First-principles data

[DFT (LDA)] titanium aluminum hafnium carbide Ti₂Al₂Hf₂C₅ in R-3m, rhombohedral, O substitutional on C (OC) (5-fold site), substituted fraction x = 1/15 (remark: doubtful: it includes the strain energy of another functional's geometry): substitution energy = -4.84 eV
[r2SCAN+D3(BJ)] HfSnS₂Se₂ in C2/m, monoclinic, Cl substitutional on S (ClS) (next to 3 Sn), substituted fraction x = 1/8: substitution energy = -0.30 eV
[r2SCAN+rVV10] CdIn₄As₄Se in R3m, rhombohedral, Ge substitutional on As (GeAs) (site 1 of 4), substituted fraction x = 1/16: substitution energy = 1.53 eV
[DFT (PBEsol)] 4H-carborundum in P6₃mc, hexagonal, Sn substitutional on C (SnC) (site 2 of 2), substituted fraction x = 1/36 (remark: doubtful: the cell isn't fully relaxed): substitution energy = 7.63 eV
[PET-MAD-S 1.6 (machine-learned potential)] lanthanum palladium silver antimonide La₂Pd₄AgSb₃ in C222, orthorhombic, Bi substitutional on Sb (BiSb) (5-fold site), substituted fraction x = 1/9: substitution energy = 0.76 eV
[DFT (LDA)] CdKCO3F in P-6c2, Rb at the K position, 1 in 6 (remark: doubtful: it includes the strain energy of another functional's geometry): substitution energy = 0.00 eV
[hybrid DFT (HSE06)] intermetallic ZrV₂ in P6₃/mmc, hexagonal, Ti substitutional on vanadium (Ti_V) (site 2 of 2), substituted fraction x = 1/24: substitution energy = 0.36 eV
[DFT (PBEsol)] chalcopyrite cadmium germanium diphosphide in I-42d, tetragonal, Sc substitutional on Cd (ScCd), substituted fraction x = 1/8 (remark: doubtful: it includes the strain energy of another functional's geometry): substitution energy = -0.89 eV
[hybrid DFT (HSE06)] tricalcium divanadate in C2/m, monoclinic, Fe substitutional on Ca (Fe_Ca) (site 1 of 2), substituted fraction x = 1/12 (remark: doubtful: the cell's symmetry or starting geometry may have kept it from a lower structure): substitution energy = 4.35 eV
[DFT (r2SCAN)] Hf8C4N3 in C2/m, Zr substituting for Hf (next to 4 C and 1 N), 1 in 16: substitution energy = 0.09 eV
[DFT (r2SCAN)] Nb3In in Pm-3n, V substituting for Nb, 1 in 24: substitution energy = 0.39 eV
[DFT (r2SCAN)] intermetallic TaWMo₅ in I4mm, tetragonal, Ti substitutional on Mo (TiMo) (site 1 of 5), substituted fraction x = 1/25: substitution energy = 0.12 eV
[AM05] yttrium scandium indium nitride Y₃Sc₂InN₆ in C2, monoclinic, Sr substitutional on Y (SrY) (site 1 of 3), substituted fraction x = 1/9 (remark: doubtful: it includes the strain energy of another functional's geometry): substitution energy = 3.76 eV
[hybrid DFT (HSE06)] MgPbSe2 in R3m, Bi substituting for Mg, 1 in 7 (remark: doubtful: it includes the strain energy of another functional's geometry): substitution energy = 2.64 eV
[optPBE-vdW] scandium cobalt antimonide ScCo₄Sb₂ in P4₂/mnm, tetragonal, Lu substitutional on Sc (LuSc), substituted fraction x = 1/4 (remark: doubtful: it includes the strain energy of another functional's geometry): substitution energy = -0.05 eV
[PET-OMat-S (machine-learned potential)] CuAlTe2 in I-42d, Ti substituting for Cu, 1 in 8: substitution energy = 1.12 eV
[hybrid DFT (HSE06)] magnesium cadmium zinc oxide MgCdZn₄O₆ in Pm, monoclinic, Li substitutional on Mg (LiMg), substituted fraction x = 1/4 (remark: doubtful: it includes the strain energy of another functional's geometry): substitution energy = 4.06 eV
[DFT (PBEsol)] rubidium manganese iodide RbMnI₃ in P6₃/mmc, hexagonal, Co substitutional on Mn (CoMn), substituted fraction x = 1/6: substitution energy = 1.43 eV
[DFT (PBEsol)] zirconium aluminum sulfide Zr₃AlS in Cmcm, orthorhombic, Pb substitutional on Zr (PbZr) (15-fold site), substituted fraction x = 1/18: substitution energy = 2.16 eV
[DFT (r2SCAN)] D022 NbPd₃ in I4/mmm, tetragonal, Ti substitutional on Pd (TiPd) (site 2 of 2), substituted fraction x = 1/27: substitution energy = 0.75 eV
[DFT (r2SCAN)] Sr₈Bi₄OF₂ in I4/mmm, tetragonal, Se substitutional on Bi (SeBi) (14-fold site), substituted fraction x = 1/8 (remark: doubtful): substitution energy = -0.61 eV
[r2SCAN+D3(BJ)] TaSn₃S₄Se₄ in P2/m, monoclinic, As substitutional on S (AsS) (next to 2 Sn and 1 Ta), substituted fraction x = 1/8: substitution energy = 1.63 eV
[r2SCAN+SOC] intermetallic V₃Mo₅ in P4/mmm, tetragonal, Ti substitutional on vanadium (Ti_V) (site 1 of 2), substituted fraction x = 1/12 (remark: doubtful: it includes the strain energy of another functional's geometry): substitution energy = 0.03 eV
[SCAN] cuprous nitrate in R-3c, rhombohedral, P substitutional on N (PN), substituted fraction x = 1/8 (remark: doubtful: it includes the strain energy of another functional's geometry): substitution energy = -5.66 eV